First-principles data

At the r²SCAN level, an O atom (neighbours Ga at 1.94 Å (which has 5 O), Zn at 2.00 Å (4 O), Zn at 2.00 Å (4 O), Ga at 2.05 Å (4 O); 2.39 Å from the defect) at interstitial H (charge -1; as H on metal; nearest metals Ga at 1.7 Å, Zn at 1.9 Å, Ga at 2.4 Å, Ga at 2.6 Å and Ga at 3.2 Å) in amorphous InGaZnO4 quenched at 3 K/ps (remark: not checked against measurements; a learned potential made the glass; usually not the lowest form at this charge; without the cell's charged background, about 0.2 eV higher per unit of positive charge; with the core hole its sign may differ) shows an initial-state O 1s core-level shift (CLS) from the mean O binding energy in the defect-free film of -0.16 eV and a defect-induced initial-state shift in the O 1s binding energy of the same atom of -0.75 eV.